At the DFT (PBEsol) level, Mo (molybdenum) shows a mean free path of electrons at 300 K of 12.66 nm.
At the DFT (PBEsol) level, AuCu3-type Ga₃Sc shows a mean free path of electrons at 300 K of 8.300 nm.
At the DFT (PBEsol) level, rock-salt YSe (Fm-3m) shows a mean free path of electrons at 300 K of 3.610 nm.